Formula; Functional; Remark; Result
YSF(10-10) (P6_3/mmc) on top of K2MgH4(001) (I4/mmm); r2SCAN+rVV10; -; "separation work 0.321 J/m^2; closest atomic contact across the interface 2.33 angstrom; interface dipole 0.891 eV"
Si0.5Ge0.5/Si0.15625Ge0.84375 heterojunction, pseudomorphic on Si0.5Ge0.5(110); HSE06 + SOC; -; "conduction band step from Si0.5Ge0.5 to Si0.15625Ge0.84375 0.136 eV; valence band step from Si0.15625Ge0.84375 to Si0.5Ge0.5 -0.369 eV; computed energy gap of Si0.5Ge0.5 0.991 eV; computed energy gap of Si0.15625Ge0.84375 0.759 eV"
TaC(100) (Fm-3m) on top of PtGe(001) (Pnma); r2SCAN+rVV10; -; "separation work 1.64 J/m^2; closest atomic contact across the interface 2.03 angstrom; work function of TaC minus that of PtGe -1.14 eV"
Pt3Nb on top of amorphous Al2O3; r2SCAN with HSE06 band edges; "a learned potential made the glass; doubtful"; hole barrier height 3.47 eV